Computed values

1. bare molybdenum(110) versus amorphous SiO2, OH coverage 4.1 nm⁻², initial uptake of tricarbonyl(trimethylenemethane)ruthenium after the inhibitor pyridine (100 Pa; a layer with a one-molecule gap in each cell wherever it stays), precursor partial pressure 10 Pa: transition-state theory on r²SCAN+rVV10 (no better than guessing on published processes) (remark: this method missed its lab check on sticking probabilities; first steps on ideal surfaces, not a film's selectivity; one patch of a glass that a learned potential made; the limits are for a further step that takes 1 s or no time; the reference surface relaxed to a lower form; the slab has a lower form; this approach missed its lab check on selectivity; uptake on Mo(110) is rough) lower bound on the base-10 logarithm of the uptake rate on Mo(110) relative to SiO2 at 250 °C -4.0, lower bound on the base-10 logarithm of the uptake rate on Mo(110) relative to SiO2 at 350 °C -3.5, upper limit of log10(R_Mo(110)/R_SiO2) for uptake at 250 °C -2.5, upper limit of log10(R_Mo(110)/R_SiO2) for uptake at 350 °C -0.2